rev-vdW-DF2 run on adsorbed SiH3SiH2 on Si-terminated Mo3Si(110) carrying 5.9 pre-adsorbed I per nm², simulation cell of 1.35 nm² in the surface plane finished: net charge of the adsorbed species by Bader analysis = -0.19 e, work-function difference between the surface with and without the adsorbate = 0.07 eV, maximum harmonic vibrational wavenumber of the adsorbate = 2188 cm⁻¹
RPBE-D3//r2SCAN+rVV10 run on NH2 on chlorinated α-phase Al2O3(0001), terminal Cl density 5.1 nm⁻², bridging OH density 5.1 nm⁻², molecular adsorption, coverage 0.73 nm⁻² (remark: not checked against measurements; at best metastable, as a reacted form is lower in r2SCAN+rVV10) finished: adsorption energy, negative when adsorption is favourable = -1.20 eV
RPBE//r2SCAN+rVV10 run on ruthenium (10-10) surface, bare before adsorption, with 6.5 × 10¹⁴ I atoms/cm² adsorbed, reaction HI(g) → I(surface) + 1/2 H2(g), lateral cell area of 0.92 nm² (remark: r2SCAN+rVV10 missed its lab check; its electronic state is in doubt; r2SCAN+rVV10's magnetism here may be an artefact) finished: average ΔE of reaction over the coverage range from zero to the present coverage = -1.57 eV
DFT (r2SCAN) run on amorphous 1:1:2 indium-gallium-zinc oxide, In atom (bonded to 6 O; 3.97 Å from the defect) at an O vacancy with one H 2.4 Å away (charge -1; as H on metal; the missing O was bonded to 1 In, 1 Ga and 2 Zn; the metals nearest to the vacant site are Zn at 1.5 Å, Zn at 1.6 Å, In at 2.0 Å, Ga at 3.0 Å and Ga at 3.6 Å) (remark: not checked against measurements; a learned potential made the glass; it may ionize in a larger cell; metals trap two of the electrons, and in HSE06 such forms are almost never as stable as charge +1; includes a lasting rearrangement of the glass; without the cell's charged background, about 0.2 eV higher per unit of positive charge; with the core hole its sign may differ) finished: In 1s BE shift (initial state only) vs. mean In BE of the defect-free film = 0.08 eV, initial-state In 1s core-level binding energy shift relative to the same atom in the defect-free structure = 0.11 eV
PBE0-D3(BJ)/SMD//B3LYP-D4 run on aqueous cleavage of the Ga-O bond of Ga(OH)2(H2O)-OSn(OH)3 (a cluster model of an oxide of In, Ga, Zn or Sn, such as IGZO or ITO) by HF with H3O⁺, 3 extra explicit H2O, [preassociated etchant] = 1 M, via initial coordination of the entering group to the metal (remark: this method missed its lab check; includes the metal's uptake of water; the metal may hold too few waters; forms with a further bridge, which can be much lower, were left out) finished: ΔGRC relative to isolated reactants (T = 25 °C) = -83.0 kJ mol⁻¹, ΔG_TS1 vs. isolated reactants (Ga–F bond making plus 2 H transfers, T = 25 °C) = -59.7 kJ mol⁻¹, ΔG of the intermediate vs. separated reactants (bond intact, new ligand other than H2O on the metal, 25 °C) = -106.8 kJ mol⁻¹, ΔG(TS2, Ga–O cleavage + H transfer) vs. separated reactants at 25 °C = -61.0 kJ mol⁻¹, G_rel of the product complex (25 °C, reference: infinitely separated reactants) = -91.3 kJ mol⁻¹
r2SCAN+rVV10 run on Gd:ZrO2 in the antipolar Pbca phase, 12.5 cation% Gd, with compensating V_O on 3.12% of O sites, coherent with the (001) plane of the polar phase at -2% biaxial strain, in its own most stable orientation, one SQS supercell (Zr28Gd4O62) (remark: not checked against measurements) finished: E − E(monoclinic film) = -31.5 meV per formula unit
RPBE on rescaled r2SCAN geometries run on niobium phosphide [I41md, tetragonal], freestanding 0.66-nm-thick (112)-oriented thin film, 6-atomic-layer slab with inequivalent surfaces, ordered H overlayer adsorbed on the Nb-terminated top at a coverage of 3.4 atoms nm⁻², current in the [1-10] direction at 300 K (remark: not checked against measurements) finished: G_ball/W = 2.55 G₀/nm, G_ballistic/A = 0.300 ×10¹⁵ S/m², per-area ballistic conductance ratio (G/A)/(G/A)_bulk = 4.38, CRTA conductivity divided by the bulk value at identical τ = 1.76
r2SCAN+rVV10 run on non-crystalline Si3N4 with surface concentrations [NH2] = 4.3 nm⁻² and [NH] = 4.3 nm⁻², etch step (*N)2(*NH)SiF + HF(g) + NH3(g) → (*N)2SiF2 + *NH2 + NH3(g) (HF breaking the Si-N back bond (to *NH), with NH3 as the proton's relay), attack on the 1.70 Å bond of the Si with pre-reaction bonds to F (1.61 Å) and N (1.70, 1.78, 1.82 Å), in a cell of 1.16 nm² (remark: a proton is already shared or passed in the adsorbed state; one patch of a glass that a learned potential made; one site of one small amorphous model; the surface is metastable, as it has a lower form) finished: zero-point energy correction to the co-adsorption energy of the two reactant molecules = 0.18 eV
r2SCAN+rVV10 run on a free-standing (10-10) film of 6 cation layers cut from wurtzite (P63mc) GaN, 2×1 cell, bare, doped with 1 Y for Ga per 33 Å² cell, dopants in the middle layers (remark: not checked against measurements) finished: mean change on doping in the bond vectors of cation layer 1, counted from the surface, mean of both faces = 0.03 Å, mean change on doping in the bond vectors of cation layer 2, counted from the surface, mean of both faces = 0.07 Å, mean change on doping in the bond vectors of cation layer 3, counted from the surface, mean of both faces = 0.11 Å
r2SCAN+rVV10 run on short-circuited Ru(0001)/wurtzite Al0.67Sc0.33N(0001)/Ru(0001) capacitor, 8 cation planes thick, ordered alloy with zigzag chains of the rarer cation, hcp Ru strained to fit the film, abrupt single-domain model, with 1/3 N removed for each outermost cation at its top interface, polarized toward the top interface (remark: not checked against measurements; includes any change in the interface's reconstruction) finished: energy change from the stoichiometric interface (relative to N2 at 0 K, uncorrected) = 2.97 eV per N removed
DFT (r2SCAN) run on Sb-doped CdTe (F-43m, 4.5×10²⁰ cm⁻³, 3.12% of Te sites substituted), periodic doping, neutral charge state, lattice vectors held at pristine r2SCAN+rVV10 values, SOC off (remark: not checked against measurements) finished: computed undoped band-gap energy Eg0 = 1.208 eV
DD-r2SCAN run on β-gallium oxide [C2/m, monoclinic], vacancy–S defect pair (VO–SO), at O sites with 3 Ga neighbors (average 1.91 Å) and 3 Ga neighbors (average 1.91 Å), spin moment 1 μB in the +1 charge state and 0 μB in the 0 charge state, with the 0 charge state in a metastable structure (remark: one charge is never the lowest (negative U)) finished: E(0/1+) - E_VBM = 3.80 eV, E_CBM - E(0/1+) = 1.75 eV